Calculated properties

formula & system & method & remark & result \\
\hline
interfacial Ag in the Cu(111)/Ti-TiN(111) coincidence interface (Ti-terminated TiN) & 1 solute per 0.66 nm², 4:3 surface unit cell match, twist angle 30°, TiN strain -2.4% and -2.4% & RPBE & not checked against measurements; an idealized interface, with no sites tried inside the TiN & minimum segregation energy over all sites, relative to a substitutional site in bulk Cu (negative if bound) -0.10 eV \\
clean (110) surface of tungsten & reaction Hf(MeCp)2Me(OMe) → Hf(MeCp)2(OMe)* + Me* (Hf(MeCp)2Me(OMe) = methoxo(methyl)bis(methylcyclopentadienyl)hafnium) at a full inhibitor layer of trimethoxy(propyl)silane (bound by Si(nPr)(OMe)3 → SiC5H13O2* + CH2O* + ½ H2; 2.0 per nm²), less one molecule per cell,, 1.48 nm² periodic slab, gas held at 10 Pa & transition-state theory on optB88-vdW//r2SCAN+rVV10 & not checked against measurements; from a constrained structure, not a true saddle; other bonds change too; the product can fall back, so it assumes a further step that takes 1 s; the reference layer relaxed to a lower form; with estimated vibrations & base-10 logarithm of the per-site net rate in s⁻¹ at 150 °C, assuming no competing reactions -3.7; base-10 logarithm of the per-site net rate in s⁻¹ at 250 °C, assuming no competing reactions -3.8; base-10 logarithm of the per-site net rate in s⁻¹ at 350 °C, assuming no competing reactions -5.9 \\
gas-phase reaction MoOCl4 + SiH(OSiH3)3 → MoO(Si(OSiH3)3)Cl3 + HCl & second reactant: a molecular model of a hydride; surface modeled: silica & ωB97M-V//ωB97X-D3(BJ) (ωB97X-V for some structures) & not checked against measurements & H(TS) − H(separated reactants) at 298 K on the singlet (S = 0) surface 103.6 kJ/mol \\
the reaction Si2H6* → SiH3SiH2* + H* on Co/Si-terminated CoSi2(110) & - & harmonic transition-state theory on r2SCAN+rVV10//rev-vdW-DF2 & the same calculation in rev-vdW-DF2 missed its lab check on barriers; a bond is so stretched that an adsorbate may be little more than its pieces; it probably has a faster way to split; no saddle was found on the path; a reactant or product has no intact minimum; further bonds break past the saddle & 300 °C reverse rate constant per site at unit coverages, log10(k/s⁻¹) -4.6 \\